Ga6InSb7 [P1, No. 1], neutral vacancy on the Sb sublattice (V_Sb) (site 3 of 7), 28-atom simulation cell, with respect to the elemental phases / LDA (remark: doubtful: it includes the strain energy of another functional's geometry) / formation enthalpy: 3.07 eV
Y3Sc2AlN6 [C2/m], (010) surface, 14.7 Å film / HSE06 / E_vac − E_VBM: 3.19 eV
MgRh2Ni [I-4m2], neutral Rh vacancy (site 2 of 2), 32-atom cell / r2SCAN+rVV10 (remark: doubtful: the average over energy may be far from the value at the Fermi level itself, and can even change the other way) / mean density of states in a window of roughly ±0.4 eV centred on E_F: 1.004 states/eV per atom
NbMo2Pt2Si6 [Cm] / LDA (remark: doubtful: it includes the strain energy of another functional's geometry) / enthalpy of formation: -0.41 eV/atom
SnCoY [Pnma, No. 62], (100) facet, 10.8 Å thin film / PBEsol / E_vac − E_F: 4.33 eV
CuTi2Bi3 [P-4m2], neutral Bi-on-Ti antisite, 24-atom cell / r2SCAN / mean density of states in a window of roughly ±0.4 eV centred on E_F: 0.629 states/eV per atom
ULi6O6 [R-3m, No. 166], (10-11) facet, 5.2 Å thin film / r2SCAN / E_vac − E_VBM: 4.92 eV
Ba2Ag4SbAs3 [C222], Sn substituting for As (5-fold site), 1 in 9 / r2SCAN (remark: doubtful: it includes the strain energy of another functional's geometry) / energy of substitution: 0.88 eV
RhFeTa4 [P4/mcc, No. 124] / optB86b-vdW (remark: doubtful: it includes the strain energy of another functional's geometry) / enthalpy of formation: -0.23 eV/atom
Mo3WTaN5 [P3m1, No. 156], Mn on the W site (Mn_W), site fraction 1/4 / SCAN+rVV10 / mean density of states in a window of roughly ±0.4 eV centred on E_F: 0.435 states/eV per atom / spin polarization ratio near the Fermi energy: 2.74 % / largest local spin magnetic moment μ_spin: 3.765 Bohr magnetons
W6LuLa3O24 [P1, No. 1] / r2SCAN / mean atomic volume: 14.7 Å³ per atom
HgAg2Yb3Ge3 [Amm2, No. 38] / TPSS (remark: doubtful: it includes the strain energy of another functional's geometry) / enthalpy of formation: -0.58 eV/atom
LaNaRb2F6 [I4/m, No. 87], (100) facet, 6.3 Å thin film / PBEsol / average nearest-neighbor distance: 2.286 Å / slab thickness d between the centres of the outermost atoms: 6.062 Å / min. internuclear distance: 2.130 Å
MoP2 [Cmc21, No. 36] / MS-PBEl / mean density of states in a window of roughly ±0.4 eV centred on E_F: 0.161 states/eV per atom
Cd4Mg2S5Te [Cm, No. 8] / r2SCAN / mean atomic volume: 26.1 Å³ per atom
Sn9La2Mg [P4/mmm, No. 123], As on the Sn site (As_Sn) (site 3 of 4), site fraction 1/18 / rev-vdW-DF2 / mean density of states in a window of roughly ±0.4 eV centred on E_F: 0.548 states/eV per atom